{"compound": "β-Si3N4", "space_group": "P63/m", "system": "Al on Si's site next to interstitial H, charge 0, atom: N with 1 H at 1.06 Å, 2 Si at 1.78 Å and 1 Al at 1.92 Å, 1.1 Å from the defect", "method": "r2SCAN", "Bader charge of N (ground state) [e]": -2.12, "change in the Bader charge of N (from the perfect crystal) [e]": 0.19}
{"compound": "α-cristobalite SiO2 (101) with silanol number α_OH = 4.9 nm⁻² (single silanols)", "system": "N atom (in C9H17N2Zr; bonded to 2 C and Zr; accepting an H bond from O; one of 2 alike) of the adsorbed product of the step O-H* + ZrCp(NMe2)3 → O-Zr(C5H5)(NMe2)2* + HNMe2, adsorbed at an areal density of 0.61/nm²", "method": "r2SCAN on r2SCAN+rVV10 geometries", "remark": "the product may have lower forms", "Bader charge of N (ground state) [e]": -1.30, "Bader charge of N (with the core hole, counting its charge) [e]": -1.21, "adsorbate's gain of Bader electrons with the core hole (which overstates the charge transfer)": 0.14, "range of the initial-state N 1s shifts over the like atoms (highest less lowest) [eV]": 0.10}
{"compound": "h-BN", "system": "oxygen incorporated on the nitrogen sublattice, at the measured lattice, charge +1, atom: N with 3 B at 1.41 to 1.47 Å, 2.5 Å from the defect", "method": "r2SCAN", "Bader charge of N (ground state) [e]": -2.22, "change in the Bader charge of N (from the perfect crystal) [e]": 0.00}
{"compound": "monoclinic HfO2(-111) hydroxylated to 2.3 bridged and 2.3 terminal OH groups/nm²", "system": "N atom (in C12H30HfN3; bonded to 2 C and Hf, and to Hf of the surface; one of 2 alike) of the adsorbed product of the step O-H* + Hf(NEt2)4 → O-Hf(NEt2)3* + HNEt2, adsorbed at an areal density of 0.76/nm²", "method": "r2SCAN on r2SCAN+rVV10 geometries", "remark": "the product may have lower forms", "Bader charge of N (ground state) [e]": -1.28, "Bader charge of N (with the core hole, counting its charge) [e]": -1.20, "adsorbate's gain of Bader electrons with the core hole (which overstates the charge transfer)": 0.21, "range of the initial-state N 1s shifts over the like atoms (highest less lowest) [eV]": 0.13}
{"compound": "p(2×2) asymmetric-dimer reconstruction of clean Si(100)", "system": "N atom (in N2, which has no bond to the surface; bonded to N; one of 2 alike) of reacted N2O (split into N2 (with no bond to the surface) and O (on Si)), adsorbed at an areal density of 0.85/nm²", "method": "r2SCAN on r2SCAN+rVV10 geometries", "remark": "other products may be lower", "Bader charge of N (ground state) [e]": -0.18}
{"compound": "orthorhombic Si2N2O", "space_group": "Cmc21", "system": "defect pair of a nitrogen monovacancy and boron incorporated on the silicon sublattice, charge 0, atom: N with 1 B at 1.46 Å and 2 Si at 1.74 Å, 1.5 Å from the defect", "method": "r2SCAN", "Bader charge of N (ground state) [e]": -2.26, "change in the Bader charge of N (from the perfect crystal) [e]": 0.05}
{"compound": "2H-MoS2", "space_group": "P63/mmc", "system": "defect pair of nitrogen incorporated on the sulfur sublattice and fluorine incorporated on the sulfur sublattice, 2H polytype, at the measured lattice, charge 0, atom: N with 3 Mo at 1.97 to 1.98 Å and 1 F at 2.41 Å, part of the defect", "method": "r2SCAN", "Bader charge of N (ground state) [e]": -1.15}
{"compound": "clean CoSi2(111) surface with Si–Co–Si trilayer termination", "system": "N atom (bonded to 3 Si, and to Si of the surface) of intact adsorbed trisilylamine, adsorbed at an areal density of 0.91/nm²", "method": "r2SCAN on r2SCAN+rVV10 geometries", "remark": "at best metastable, as a reacted form is lower", "Bader charge of N (ground state) [e]": -2.34, "Bader charge of N (with the core hole, counting its charge) [e]": -1.82, "adsorbate's gain of Bader electrons with the core hole (which overstates the charge transfer)": 0.47}